Relaxed structures from a DFT study of these cases:
- Sc in place of one Al atom in the top plane of the Al-terminated γ-TiAl(110) surface; indices of the four-atom cell
- Sc in place of one Al atom 2.7 Å below the Al-terminated γ-TiAl(110) surface; indices of the four-atom cell
- Sc in place of one Al atom 5.5 Å below the Al-terminated γ-TiAl(110) surface; indices of the four-atom cell

They can include metastable forms, forms that only their symmetry keeps from distorting, and reference structures, such as a clean host or a free molecule. Many lattices were held, and may come from another functional. Learned potentials proposed many of the starting structures, and made any amorphous part.

A slab (29 Al, 1 Sc and 24 Ti atoms), relaxed in rev-vdW-DF2 with the first 18 atoms held:
54
Lattice="8.5959 0 0 -2.7507 7.9604 0 0 0 24.7" pbc="T T F"
Al 4.298 0 5.5
Al -0.459 1.327 5.5
Al 3.381 2.654 5.5
Al -1.375 3.98 5.5
Al 2.464 5.307 5.5
Al -2.292 6.634 5.5
Ti 1.92 0.663 6.904
Ti 5.759 1.99 6.904
Ti 1.003 3.317 6.904
Ti 4.842 4.644 6.904
Ti 0.086 5.97 6.904
Ti 3.925 7.297 6.904
Al 4.298 0 8.307
Al -0.459 1.327 8.307
Al 3.381 2.654 8.307
Al -1.375 3.98 8.307
Al 2.464 5.307 8.307
Al -2.292 6.634 8.307
Ti 1.922 0.664 9.725
Ti 5.758 1.989 9.725
Ti 1.006 3.318 9.728
Ti 4.842 4.644 9.73
Ti 0.087 5.969 9.73
Ti 3.923 7.295 9.728
Al -0.458 1.326 11.112
Al 3.382 2.653 11.112
Al -1.375 3.981 11.116
Al 2.465 5.306 11.13
Al -2.292 6.631 11.116
Al 1.548 7.959 11.112
Ti 1.916 0.66 12.498
Ti 5.765 1.991 12.499
Ti 1.007 3.319 12.505
Ti 4.843 4.644 12.514
Ti 0.087 5.967 12.514
Ti 3.923 7.291 12.505
Al 4.295 0.006 13.907
Al -0.458 1.325 13.91
Al 3.385 2.643 13.906
Al -1.369 3.985 13.92
Al 6.299 6.624 13.919
Al 2.465 5.305 14.007
Ti 1.878 0.639 15.325
Ti 5.802 2.008 15.326
Ti 1.028 3.307 15.321
Ti 4.836 4.62 15.337
Ti 0.094 5.988 15.337
Ti 3.903 7.301 15.321
Al 4.281 0.06 16.616
Al -0.458 1.324 16.649
Al 3.398 2.589 16.614
Al -1.297 4.005 16.678
Al 6.228 6.603 16.678
Sc 2.465 5.305 17.057

A slab (29 Al, 1 Sc and 24 Ti atoms), relaxed in rev-vdW-DF2 with the first 18 atoms held:
54
Lattice="8.5959 0 0 -2.7507 7.9604 0 0 0 24.7" pbc="T T F"
Al 4.298 0 5.5
Al -0.459 1.327 5.5
Al 3.381 2.654 5.5
Al -1.375 3.98 5.5
Al 2.464 5.307 5.5
Al -2.292 6.634 5.5
Ti 1.92 0.663 6.904
Ti 5.759 1.99 6.904
Ti 1.003 3.317 6.904
Ti 4.842 4.644 6.904
Ti 0.086 5.97 6.904
Ti 3.925 7.297 6.904
Al 4.298 0 8.307
Al -0.459 1.327 8.307
Al 3.381 2.654 8.307
Al -1.375 3.98 8.307
Al 2.464 5.307 8.307
Al -2.292 6.634 8.307
Ti 1.917 0.656 9.719
Ti 5.778 1.991 9.725
Ti 0.985 3.316 9.725
Ti 4.845 4.651 9.719
Ti 0.092 5.974 9.741
Ti 3.92 7.294 9.741
Al 4.296 0.003 11.144
Al -0.45 1.328 11.112
Al 3.381 2.654 11.107
Al 7.212 3.98 11.112
Al 2.465 5.306 11.144
Al -2.292 6.634 11.109
Ti 1.912 0.638 12.507
Ti 5.777 1.971 12.514
Ti 0.984 3.338 12.514
Ti 4.85 4.671 12.507
Ti 0.034 5.946 12.524
Ti 3.977 7.323 12.523
Al -0.423 1.337 13.96
Sc 3.381 2.655 14.01
Al 7.184 3.974 13.96
Al 2.45 5.351 13.954
Al -2.293 6.636 13.956
Al 1.559 7.92 13.953
Ti 1.903 0.62 15.415
Ti 5.814 1.968 15.413
Ti 0.946 3.345 15.413
Ti 4.857 4.693 15.416
Ti 0.037 5.952 15.406
Ti 3.972 7.321 15.406
Al 4.289 0.03 16.678
Al -0.443 1.33 16.731
Al 7.203 3.984 16.734
Al 2.469 5.284 16.679
Al -2.293 6.637 16.731
Al 3.379 2.658 16.807

A slab (29 Al, 1 Sc and 24 Ti atoms), relaxed in rev-vdW-DF2 with the first 18 atoms held:
54
Lattice="8.5959 0 0 -2.7507 7.9604 0 0 0 24.7" pbc="T T F"
Al 4.298 0 5.5
Al -0.459 1.327 5.5
Al 3.381 2.654 5.5
Al -1.375 3.98 5.5
Al 2.464 5.307 5.5
Al -2.292 6.634 5.5
Ti 1.92 0.663 6.904
Ti 5.759 1.99 6.904
Ti 1.003 3.317 6.904
Ti 4.842 4.644 6.904
Ti 0.086 5.97 6.904
Ti 3.925 7.297 6.904
Al 4.298 0 8.307
Al -0.459 1.327 8.307
Al 3.381 2.654 8.307
Al -1.375 3.98 8.307
Al 2.464 5.307 8.307
Al -2.292 6.634 8.307
Ti 1.922 0.638 9.733
Ti 5.768 1.965 9.737
Ti 0.993 3.344 9.737
Ti 4.84 4.671 9.733
Ti 0.042 5.951 9.74
Ti 3.969 7.318 9.74
Al -0.428 1.343 11.15
Al 7.189 3.968 11.15
Al 2.448 5.358 11.15
Al -2.294 6.637 11.149
Al 1.561 7.914 11.15
Sc 3.38 2.656 11.173
Ti 1.912 0.636 12.581
Ti 5.777 1.97 12.575
Ti 0.984 3.344 12.575
Ti 4.847 4.678 12.581
Ti 0.033 5.951 12.556
Ti 3.976 7.324 12.556
Al 4.295 0.007 13.966
Al -0.451 1.333 13.999
Al 3.379 2.659 14.032
Al 7.21 3.984 13.998
Al 2.464 5.31 13.966
Al -2.294 6.639 14.005
Ti 1.908 0.659 15.437
Ti 5.785 2.002 15.426
Ti 0.974 3.319 15.427
Ti 4.851 4.661 15.436
Ti 0.091 5.983 15.403
Ti 3.916 7.298 15.402
Al 4.3 0.01 16.715
Al 8.132 1.325 16.744
Al 3.38 2.662 16.722
Al -1.377 3.997 16.743
Al 2.459 5.314 16.714
Al -2.295 6.642 16.739
